At the DFT (PBE) level, SrCa2Ni3O6 in No. 65 shows a density ρ of 5.021 g/cc, a nearest-neighbor distance averaged over all atoms of 2.059 angstrom, a unit-cell edge length a of 5.391 angstrom, a lattice parameter b of 16.17 angstrom, a lattice parameter c of 3.337 angstrom and a mean distance between the nickel site and the 4 closest atoms of 1.907 angstrom.
At the DFT-LDA level, ZrVSiN in No. 160 shows a density ρ of 5.931 g/cc, a nearest-neighbor distance averaged over all atoms of 2.196 angstrom, a unit-cell edge length a of 3.075 angstrom, a lattice parameter c of 18.90 angstrom and a mean distance between the vanadium site and the 3 closest atoms of 2.001 angstrom.